Computed values

[ωB97M-V/SMD//B3LYP-D4 with no outer waters] [Ta(NCS)(OH)4(H2O)]⁰(aq), distorted octahedral, singlet, ligand bound by 1 N; ligand, in any protonation state: thiocyanate: Wiberg bond order from Ta to the ligand's N = 0.49, lowest Wiberg bond order from Ta to hydroxide = 0.89, highest Wiberg bond order from Ta to hydroxide = 0.99, Wiberg bond order from Ta to water = 0.28